Computed values

With DFT (r2SCAN), we obtain for Sb substituting for As at the Ga core of a 90° Shockley partial in GaAs (F-43m) (Burgers vector 1/6⟨112⟩, line along ⟨110⟩, glide plane (111), core structure: glide set, with the double-period reconstruction, one defect per 16.0 Å of line) a nearest-neighbour distance of Sb in the bulk, charge state 0 of 2.59 Å, a Löwdin partial charge of Sb in the bulk for the 0 charge state of 0.22 e and a relaxation volume in the bulk, charge state 0 of 11.3 Å3.